Computed values

We ran G0W0 from r2SCAN, with spin-orbit coupling where it matters, at 300 K on BeAl2S4 in Fd-3m and found that its density-of-states mass of the holes by G0W0 is 4.71 mₑ.
When rutile GeO2 in P42/mnm is calculated with G0W0 from r2SCAN, with spin-orbit coupling where it matters, at 300 K, the density-of-states mass of the holes by G0W0 is 1.44 mₑ.
We ran G0W0 from r2SCAN, with spin-orbit coupling where it matters, at 300 K on Mg2Sc3SbS8 in R-3m (start: r²SCAN, carriers: holes) and found that its density-of-states mass of the holes by G0W0 is 3.56 mₑ.
When Ga2GeTe in I-42d (start: r²SCAN, carriers: holes) is calculated with G0W0 from r2SCAN, with spin-orbit coupling where it matters, at 300 K, the density-of-states mass of the holes by G0W0 is 0.29 mₑ.
We ran G0W0 from r2SCAN, with spin-orbit coupling where it matters, at 300 K on ScGeSe3 in P-31m (start: r²SCAN, carriers: holes) and found that its density-of-states mass of the holes by G0W0 is 3.92 mₑ.
When LiTaO2 in R3m (start: r²SCAN, carriers: holes) is calculated with G0W0 from r2SCAN, with spin-orbit coupling where it matters, at 300 K, the density-of-states mass of the holes by G0W0 is 0.63 mₑ.
When Ba2HfTiO6 in Fm-3m is calculated with G0W0 from r2SCAN, with spin-orbit coupling where it matters, at 300 K, the density-of-states mass of the holes by G0W0 is 5.50 mₑ.
When Mg2InSbTe2 in R3m is calculated with G0W0 from r2SCAN, with spin-orbit coupling where it matters, at 300 K, the density-of-states mass of the holes by G0W0 is 0.59 mₑ.
When MgAlBiTe in R3m is calculated with G0W0 from r2SCAN, with spin-orbit coupling where it matters, at 300 K, the density-of-states mass of the holes by G0W0 is 0.27 mₑ.
We ran G0W0 from r2SCAN, with spin-orbit coupling where it matters, at 300 K on Mg2GaSbTe2 in P3m1 (start: r²SCAN, carriers: holes) and found that its density-of-states mass of the holes by G0W0 is 0.43 mₑ.
When Pb2CdGeTe4 in R-3m (start: r²SCAN, carriers: holes) is calculated with G0W0 from r2SCAN, with spin-orbit coupling where it matters, at 300 K, the density-of-states mass of the holes by G0W0 is 0.49 mₑ.
We ran G0W0 from r2SCAN, with spin-orbit coupling where it matters, at 300 K on BiMgZnSc3S8 in R3m (start: r²SCAN, carriers: holes) and found that its density-of-states mass of the holes by G0W0 is 4.49 mₑ.
When ScAlO3 in R-3 is calculated with G0W0 from r2SCAN, with spin-orbit coupling where it matters, at 300 K, the density-of-states mass of the holes by G0W0 is 9.86 mₑ.
When SiC in P63 (start: r²SCAN, carriers: holes) is calculated with G0W0 from r2SCAN, with spin-orbit coupling where it matters, at 300 K, the density-of-states mass of the holes by G0W0 is 0.80 mₑ.
We ran G0W0 from r2SCAN, with spin-orbit coupling where it matters, at 300 K on chalcopyrite ZnGeSb2 and found that its density-of-states mass of the holes by G0W0 is 0.28 mₑ.
When Zn2Sc3SbS8 in R-3m (start: r²SCAN, carriers: holes) is calculated with G0W0 from r2SCAN, with spin-orbit coupling where it matters, at 300 K, the density-of-states mass of the holes by G0W0 is 3.57 mₑ.